formula & system & functional & remark & result \\
\hline
gaseous SiMe3(O2CH)⁻ & doublet, anion of: (formato)trimethylsilane & ωB97X-D3(BJ) & the ion is at best metastable & zero-point vibrational energy (ZPVE) 3.610 eV \\
gaseous La(iPrCp)⁻ & doublet, anion of: (isopropylcyclopentadienyl)lanthanum & ωB97X-D3(BJ) & - & zero-point vibrational energy (ZPVE) 4.566 eV \\
gaseous SiBr2I⁺ & singlet, cation of: dibromoiodosilyl radical & ωB97X-D3(BJ) & - & zero-point vibrational energy (ZPVE) 0.114 eV \\
gaseous AlH(CF3)⁺ & singlet, rearranged, cation of: hydrido(trifluoromethyl)aluminium & ωB97X-D3(BJ) & - & zero-point vibrational energy (ZPVE) 0.546 eV; lowest normal-mode frequency (harmonic) 31 1/cm; highest vibrational frequency in the harmonic approximation 2122 1/cm \\
gaseous Te(OMe)2 & name: dimethoxotellurium & ωB97X-D3(BJ) & - & zero-point vibrational energy (ZPVE) 2.290 eV \\
gaseous SiI(NMe2)3⁻ & doublet, anion of: tris(dimethylamino)iodosilane & ωB97X-D3(BJ) & the ion is at best metastable & zero-point vibrational energy (ZPVE) 6.770 eV \\
gaseous InMe2(hfac) & name: (hexafluoroacetylacetonato)dimethylindium & ωB97X-D3(BJ) & - & zero-point vibrational energy (ZPVE) 3.790 eV \\
gaseous SiBrI2 & name: bromodiiodosilyl radical & ωB97X-D3(BJ) & - & zero-point vibrational energy (ZPVE) 0.093 eV \\
gaseous Pt(OH)2⁻ & doublet, anion of: dihydroxoplatinum & ωB97X-D3(BJ) & - & zero-point vibrational energy (ZPVE) 0.705 eV; lowest normal-mode frequency (harmonic) 144 1/cm; highest vibrational frequency in the harmonic approximation 3830 1/cm \\
gaseous HfCl(OH)⁻ & doublet, anion of: chloro(hydroxo)hafnium & ωB97X-D3(BJ) & - & zero-point vibrational energy (ZPVE) 0.341 eV; lowest normal-mode frequency (harmonic) 31 1/cm; highest vibrational frequency in the harmonic approximation 4060 1/cm \\
gaseous Co(CO)(NO)(NCMe)⁻ & doublet, anion of: (acetonitrile)(carbonyl)(nitrosyl)cobalt & ωB97X-D3(BJ) & the ion is at best metastable & zero-point vibrational energy (ZPVE) 1.654 eV \\
gaseous SO2(OH)⁻ & singlet, anion of: hydroxodioxosulfur & ωB97X-D3(BJ) & - & zero-point vibrational energy (ZPVE) 0.582 eV; lowest normal-mode frequency (harmonic) 197 1/cm; highest vibrational frequency in the harmonic approximation 3789 1/cm \\